Within DFT (PBE), intermetallic FeCo$_{2}$Pt (Pmmm, No. 47) is found to have a magnetic moment per atom of 1.57 μB per atom. A nanosheet of Al$_{5}$InSe$_{4}$S$_{2}$ was studied in SCAN (remark: doubtful), where its ionization potential (IP) equals 5.86 eV. Within HSE06@PBE, a (11$\bar{2}$0) surface slab of cadmium mercury telluride CdHgTe$_{2}$ (slab thickness ca. 7 Å, Miller indices {110} in the underlying cubic lattice, S substitution at the outermost Te positions) is found to have an ionization potential (IP) of 6.03 eV. A nanosheet of indium gallium sulfide InGaS$_{2}$ (P$\bar{3}$m1, No. 164) (3 layers thick) was studied in HSEsol (remark: doubtful), where its ionization potential (IP) equals 6.30 eV.